[r²SCAN] Zr5Rh2Al4 [Pbam]: product of resistivity and electron mean free path along the least favourable axis = 76.4 ×10⁻¹⁶ Ω m²
[r²SCAN] Zn2Co2La2C [C2/m]: product of resistivity and electron mean free path along the least favourable axis = 46.0 ×10⁻¹⁶ Ω m²
[r²SCAN] Mn3PdAl4 [Pmmm]: product of resistivity and electron mean free path along the least favourable axis = 34.9 ×10⁻¹⁶ Ω m²
[r²SCAN] LaMg5Ni [Cmcm]: product of resistivity and electron mean free path along the least favourable axis = 64.3 ×10⁻¹⁶ Ω m²
[r²SCAN] Sc4RhPt3 [P4/mmm]: product of resistivity and electron mean free path along the least favourable axis = 8.82 ×10⁻¹⁶ Ω m²
[r2SCAN+rVV10] Bi3ScBa [Pbcm]: product of resistivity and electron mean free path along the least favourable axis = 780 ×10⁻¹⁶ Ω m²
[r2SCAN+U] PtMnSr2O6 [I4/m]: product of resistivity and electron mean free path along the least favourable axis = 80.1 ×10⁻¹⁶ Ω m², spin polarization of the current = 61 %
[r²SCAN] Mn5Nb4Ta [P4/mmm]: product of resistivity and electron mean free path along the least favourable axis = 16.1 ×10⁻¹⁶ Ω m²
[r²SCAN] Sc4FeAg3 [P4/mmm]: product of resistivity and electron mean free path along the least favourable axis = 16.5 ×10⁻¹⁶ Ω m², spin polarization of the current = 28 %
[r²SCAN] PdRuSc4 [P4/mmm]: product of resistivity and electron mean free path along the least favourable axis = 60.6 ×10⁻¹⁶ Ω m²
[r²SCAN] Cu3RhPu2 [R-3m]: product of resistivity and electron mean free path along the least favourable axis = 26.3 ×10⁻¹⁶ Ω m²
[r²SCAN] BaCm(PO4)2 [C2/c]: product of resistivity and electron mean free path along the least favourable axis = 181 ×10⁻¹⁶ Ω m², spin polarization of the current = 100 %
[r²SCAN] Mg2Ir5SnB2 [P4/mbm]: product of resistivity and electron mean free path along the least favourable axis = 40.0 ×10⁻¹⁶ Ω m²
[r²SCAN] RuCoLaB2 [I-4m2]: product of resistivity and electron mean free path along the least favourable axis = 31.1 ×10⁻¹⁶ Ω m²
[r²SCAN] Al3PtNb2 [P6_3/mmc]: product of resistivity and electron mean free path along the least favourable axis = 46.6 ×10⁻¹⁶ Ω m²
[r²SCAN] SnPd6Nb [P4/mmm]: product of resistivity and electron mean free path along the least favourable axis = 19.7 ×10⁻¹⁶ Ω m²
[r²SCAN] Hf3InP [Cmcm]: product of resistivity and electron mean free path along the least favourable axis = 27.3 ×10⁻¹⁶ Ω m²
[r²SCAN] Sc4AlGe7 [I-4m2]: product of resistivity and electron mean free path along the least favourable axis = 53.1 ×10⁻¹⁶ Ω m²
[r²SCAN] Rh3YSi7 [R-3c]: product of resistivity and electron mean free path along the least favourable axis = 156 ×10⁻¹⁶ Ω m²
[r²SCAN] InAuSc [P-62c]: product of resistivity and electron mean free path along the least favourable axis = 93.9 ×10⁻¹⁶ Ω m²
[r²SCAN] Au12Cu5Sr2 [R-3m]: product of resistivity and electron mean free path along the least favourable axis = 20.6 ×10⁻¹⁶ Ω m²
[r²SCAN] Ba2Rh3AgSn4 [P-4m2]: product of resistivity and electron mean free path along the least favourable axis = 46.3 ×10⁻¹⁶ Ω m²
[r²SCAN] V9Cr3B8 [P2/m]: product of resistivity and electron mean free path along the least favourable axis = 26.4 ×10⁻¹⁶ Ω m², spin polarization of the current = -31 %
[r²SCAN] PdScAs [P2_1/m]: product of resistivity and electron mean free path along the least favourable axis = 234 ×10⁻¹⁶ Ω m²